Calculated properties

reaction Si3H8* → SiH3SiH2SiH2* + H* on Si-terminated tetragonal WSi2(112) precovered with 4.0 N(CH3)2 per nm², slab area 1.24 × 10⁻¹⁴ cm² per cell / harmonic transition-state theory on optB88-vdW//rev-vdW-DF2 (remark: the same calculation in rev-vdW-DF2 missed its lab check on clean surfaces' barriers) / log10 of the forward rate coefficient in s⁻¹ at 200 °C 3.6 / log10 of the forward rate coefficient in s⁻¹ at 300 °C 5.0 / log10 of the forward rate coefficient in s⁻¹ at 400 °C 6.0 / base-10 logarithm of the per-site reverse rate constant in s⁻¹ at 300 °C and unit coverages 1.3 / decadic logarithm of the reactive sticking coefficient at 300 °C in the absence of blocking by the layer -6.7
ferroelectric orthorhombic HfO2, N_O–Mg_Hf, charge +2, spin 1/2, on the O site with 3 Hf at a mean 2.10 Å, about C1 symmetry, nucleus: O with 1 N at 1.36 Å, 2 Hf at 2.24 to 2.39 Å and 1 Mg at 2.36 Å, 1.36 Å from the atom with the most spin / DD-PBE0 on HSE06 geometries (remark: the electron may be partly the host's own) / isotropic hyperfine interaction with the oxygen-17 nucleus -17.4 MHz / anisotropic ¹⁷O hyperfine coupling constant b (A∥ = a + 2b) -24.5 MHz / nuclear quadrupole coupling constant of ¹⁷O -12.7 MHz / spin-up minus spin-down electron count in the atom's Voronoi cell 0.131 electrons
α-quartz SiO2 in P3221, Na_i–Sn_Si, charge 0, spin 1/2, about C1 symmetry, nucleus: O with 1 Si at 1.59 Å, 1 Sn at 2.03 Å and 1 Na at 2.19 Å, 2.03 Å from the atom with the most spin / HSE06 / ¹⁷O HFC principal value A_ii (lowest in magnitude) -18.8 MHz / principal component of A(¹⁷O) with the second-largest magnitude -18.9 MHz / oxygen-17 hyperfine interaction tensor eigenvalue farthest from zero -31.9 MHz / core spin-polarisation contribution to A_iso(¹⁷O) 2.84 MHz
a bilayer of HfSSe (S-Hf-Se from the bottom) on HfSSe (Se-Hf-S from the bottom) midway between AcB CaB and AcB AbC stacking, sites lettered from the bottom, anions in capitals / LDA (remark: not checked against measurements) / energy relative to AcB CaB stacking 10.39 meV per unit cell / interlayer gap Δz between the interfacial atomic planes 2.984 angstrom
gas-phase dissociation GeMe2(OMe)2 → GeMe(OMe)2 + CH3 / CCSD(T)//ωB97X-D3(BJ) (remark: not checked against measurements) / bond strength (BDE, 0 K) 3.52 eV
CHCCHCH(O)CCHC* → CHCCH(O)CHCCH* + C* on Rh(100) / RPBE//rev-vdW-DF2 (remark: not checked against measurements) / reaction energy at infinite separation of the adsorbed species -0.77 eV
the gas-phase abstraction RuF5 + CH3 → RuF4 + CH3F / ωB97X-D3(BJ) / reaction entropy ΔS_r (298 K, 1 bar) 9.7 J/(mol K) / ΔZPE_rxn 17.8 kJ mol⁻¹
bare TiN(100), C atom (bonded to 2 H and 2 C) of intact adsorbed Si(nPr)(OMe)3, coverage 0.56 per nm² / r2SCAN on r2SCAN+rVV10 geometries (remark: the hole is probably overscreened in this small cell) / Q_Bader of C (final state, incl. core-hole charge) -1.07 e / number of electrons gained by the adsorbate on core-hole formation from Bader analysis, which overestimates the charge transfer 0.39
gaseous SeOBr, name: bromooxoselenium / binary-encounter-Bethe (BEB) theory on G0W0 levels//ωB97X-D3(BJ) (remark: not checked against measurements) / electron-impact ionization rate constant (Maxwellian EEDF, T_e = 2 eV) 2.5e-16 m³/s / electron-impact ionization rate constant (Maxwellian EEDF, T_e = 3 eV) 2.1e-15 m³/s / electron-impact ionization rate constant (Maxwellian EEDF, T_e = 5 eV) 1.4e-14 m³/s / electron-impact ionization rate constant (Maxwellian EEDF, T_e = 10 eV) 6.9e-14 m³/s
InGaZnO4 with an amorphous structure, metal with a share of the trapped electrons at an O vacancy holding one H (charge -1; with two electrons trapped on metals) / r2SCAN (remark: such values missed their lab check; a learned potential made the glass; some sites may ionize in a larger cell; some sites include a lasting rearrangement of the glass; most sites are probably less stable than at charge +1) / mean magnitude of the nuclear quadrupole coupling constant C_Q of ⁶⁷Zn over the 5 sites bonded to 4 O 13.3 MHz
amorphous Ga-Zn mixed oxide with a molar Ga-to-Zn ratio of 2:1, O atom (bonded to 2 Ga and 1 Zn; to 2 Ga without the defect; 2.78 Å from the defect) at an O vacancy holding two H (charge 0; as two H on metals; the missing O was bonded to 2 Ga and 1 Zn; nearest metals Ga at 2.0 Å, Zn at 2.0 Å, Ga at 2.3 Å, Ga at 3.2 Å and Ga at 3.2 Å) / HSE06 on r2SCAN geometries (remark: such values missed their lab check; a learned potential made the glass) / ¹⁷O quadrupolar coupling constant C_Q 5.60 MHz
the reactant complex of the gas-phase protolysis ZrCl3F + HF → ZrCl2F2 + HCl, singlet / PW6B95-D3(BJ)//ωB97X-D3(BJ) (remark: not checked against measurements) / ΔH(298 K) relative to separated reactants -27.8 kJ mol⁻¹
4H-SiC in P63mc, v_Si–B_C, C_h–Si_k site pair, total magnetization 1 μ_B (q = -2) and 0 μ_B (q = -3) / DD-r2SCAN + one-dimensional multiphonon theory with HSE06 coupling (remark: the same atoms are lower as another defect; such values missed their lab check badly, and real capture can be far faster) / direct nonradiative multiphonon electron capture cross section at room temperature, initial charge state -2 2.6e-20 cm²
Ru(10-10) with one top-layer Ru atom replaced by Ir / RPBE on rescaled rev-vdW-DF2 geometries (remark: the same calculation in rev-vdW-DF2 missed its lab check on pure metals) / energy to replace one ruthenium atom with iridium using the elemental solids as reservoirs -0.36 eV / solute segregation energy (zero at the corresponding site 4.6 Å deep, negative where this site is more stable) -0.12 eV
H3PO4-mediated Ga–N bond scission in aqueous [Ga(OH)3–NH2]⁻ (cluster model for GaN in alkaline media), 3 additional explicit H₂O, etchant at 1 mol L⁻¹, path starting with binding of the new group at the metal center / r2SCAN-D4/SMD//B3LYP-D4 (remark: this method missed its lab check; the metal has fewer neighbors than in many solids, so may react far more easily than its film; the metal may hold too few waters; ωB97M-V's barriers on metals are below measured ones) / ΔG‡(25 °C, largest rise from reactants or any earlier minimum) 28.8 kJ mol⁻¹ / log10 of the Eyring rate constant per bond (s⁻¹) at 25 °C and 1 M etchant 7.7
amorphous 2:1:1 indium-gallium-zinc oxide, In atom (bonded to 6 O at 2.11 to 2.25 Å), pristine structure from quench run 8 / r2SCAN with semicore states (remark: such values missed their lab check, which had only other elements; a learned potential made the glass) / ¹¹⁵In C_Q -100 MHz